Simulation summary

HSE gives LaYAl₂O₆ (Pmma) (Pmma configuration, 33% heteroatomic pairs) (remark: doubtful: it includes the strain energy of another functional's geometry) an energy relative to the Imm2 order of 0.838 meV/atom.
DFT-LDA predicts that NiCuAl₂ (P4/mmm) (biaxially strained by +2% in the (001) plane) has a density of states within about 0.2 eV of the Fermi level of 0.235 states/eV per atom, a mean Fermi velocity of 9.236 10⁵ m/s, an energy relative to the unstrained cell of 4.793 meV/atom and a mean in-plane stress, positive in tension of 3.709 GPa.
r2SCAN+SOC predicts that Gd4PtHg2Ga (Pmmm) (-2.25% uniaxial strain along [010]) has a net magnetic moment of 3.65 μB/atom.
r2SCAN+rVV10 gives Nb2MoReSe8 (P3m1) (-3% biaxial strain in the (0001) plane) a density of states within about 0.4 eV of the Fermi level of 0.551 states/eV per atom, an energy relative to the unstrained cell of 25.97 meV/atom and a mean in-plane stress, positive in tension of -6.202 GPa.
B3LYP predicts that Kr (Fm-3m) has a theoretical band gap of 8.82 eV. When Kr (solid, Fm-3m) is measured, the band gap is 11.6 eV (single crystal).
r²SCAN predicts that Mo2WNi3AlGe2 (Pm) has a density of 9.990 g/cm³, a mean distance to the nearest neighbour of 2.418 Å, a lattice constant a of 6.117 Å, a lattice constant b of 3.710 Å, a lattice constant c of 6.121 Å and a β of the conventional cell of 120.0 °.
GGA-PBEsol predicts that Ba2HfO4 (I4/mmm) has a theoretical smallest direct gap of 3.585 eV.
GGA-PBEsol predicts that Sr₃NbFe₂O₉ (P-3m1) has a theoretical band gap of 0.00 eV.